Calculated properties

a-In–Ga–Zn–O with cation ratio In:Ga:Zn = 1:1:2, O atom (bonded to 2 Ga and 1 Zn at 1.82 to 1.97 Å), defect-free, melt-quenched sample 5 | LAK on r2SCAN geometries (remark: such values missed their lab check; a learned potential made the glass) | ¹⁷O quadrupolar coupling constant C_Q 5.41 MHz
melt-quenched amorphous InGaZnO₄ (quench rate 3 K/ps), O atom (bonded to 2 In and 2 Zn; 3.89 Å from the defect) at interstitial H (charge +1; as a hydroxyl; nearest metals Ga at 2.3 Å, In at 2.5 Å, In at 2.8 Å, In at 3.1 Å and Zn at 3.2 Å) | r2SCAN meta-GGA (remark: such values missed their lab check; a learned potential made the glass; the sign means little, as η is near 1) | ¹⁷O quadrupolar coupling constant C_Q -1.86 MHz | EFG asymmetry parameter η 0.97